First-principles data

formula  system  functional  remark  result
α-cristobalite SiO2(101) with 4.9 single silanols per nm²  etch step (*O)3Ge(OH) + HF(g) + H2O(g) → (*O)3GeF + H2O(g) + H2O(g) (HF replacing OH, with H2O as the proton's relay; Ge in place of the reacting Si atom), 1.63 nm² cell  RPBE//r2SCAN+rVV10  r2SCAN+rVV10 missed its lab check on barriers; a lower path may exist  activation energy from the adsorbed state 0.90 eV; TS energy relative to isolated reactants 0.15 eV; ΔE‡_rev (adsorbed products → TS) 0.96 eV; largest forward energy span between any two states of the reaction profile, including desorption 0.90 eV
clean Cu₂O(111)  reaction HfCl4 → HfCl3* + Cl* (dissociative adsorption), 1.24 nm² surface cell  HSE06-D3(BJ)//r2SCAN+rVV10  r2SCAN+rVV10 missed its lab check on barriers; the reference surface relaxed to a lower form  activation energy from the adsorbed state 0.46 eV; E_TS relative to separated reactants -3.37 eV; E_a,rev -0.07 eV; effective energy barrier (largest climb from any state to any later state on the path) 0.54 eV